Computed values

Within r²SCAN+rVV10, one Cu adatom on free-standing monolayer 1H-MoS2 with a 21.8° pentagon-heptagon tilt boundary containing S-S bonds (at the transition state for passing through) is found to have a normal distance to the central plane of the 2D layer of 0.16 Å, a Bader partial charge of copper of 0.37 e, a Hirshfeld spin population of Cu, N↑ − N↓ of 0.00 Bohr magnetons, a spin moment of the whole cell (N↑ − N↓) of 1 Bohr magnetons, a closest Cu–S distance of 2.18 Å and a closest Cu–Mo distance of 2.54 Å.

Within transition-state theory on ωB97M-V//r²SCAN+rVV10 with a CCSD(T) cluster correction, the ligand transfer F* + Zn(CH3)2 → CH3* + ZnF(CH3), which hands CH3 to a top Si atom (originally bonded to 3 O and 1 F) on (101) surface of α-cristobalite SiO2 with 4.9 F/nm² (1.63 nm² cell) (remark: r2SCAN+rVV10 missed its lab check on barriers) is found to have a log10 of the reaction rate per free site (s⁻¹) from the gas at 1 Torr and 150 °C of -10.7, a log10 of the reaction rate per free site (s⁻¹) from the gas at 1 Torr and 250 °C of -8.5, a log10 of the reaction rate per free site (s⁻¹) from the gas at 1 Torr and 350 °C of -6.9, a base-10 logarithm of the forward rate constant in s⁻¹ at 150 °C, with the adsorbed state as the initial state of -3.6, a base-10 logarithm of the forward rate constant in s⁻¹ at 250 °C, with the adsorbed state as the initial state of -0.7 and a base-10 logarithm of the forward rate constant in s⁻¹ at 350 °C, with the adsorbed state as the initial state of 1.3.

Within r²SCAN+rVV10, the reaction Ru(tmm)(CO)3 → Ru(tmm)(CO)3* (between the inhibitors; Ru(tmm)(CO)3 = tricarbonyl(trimethylenemethane)ruthenium) at a full inhibitor layer of bis(dimethylamino)dimethylsilane (bound by SiMe2(NMe2)2 → SiC6H17N2* + ½ H2; 2.0 per nm²) on bare Mo(110) surface (1.54 nm² cell) (remark: not checked against measurements; the inhibitors move aside, over an unknown barrier; the top may be a constrained point on the way into the layer) is found to have a transition-state energy relative to the separated reactants of -0.14 eV and an energy barrier with respect to the adsorbed state of 0.34 eV.

the TS for inward diffusion of O at Pd(111) (1.7 O atoms/nm², between its most stable site on the surface and that up to 2.15 Å deep) was studied in rev-vdW-DF2, where its height of O relative to the top atomic plane of the clean surface equals -0.92 Å, its r(O–nearest Pd) equals 1.96 Å and its net charge on oxygen (Bader partitioning) equals -0.71 e.